Simulation summary

r2SCAN+U gives MgMn2O4 in I41/amd (element: Mg) an avg. E_bind of Mg in the lattice of 5.73 eV atom⁻¹, a V_avg for 100% Mg extraction of 2.87 V, a volume expansion on Mg insertion, relative to the empty host of 16.5 %, a decomposition energy after full magnesium extraction (negative if stable) of 67 meV per atom and an average deinsertion voltage Vav (100% of Mg removed) of 2.87 V.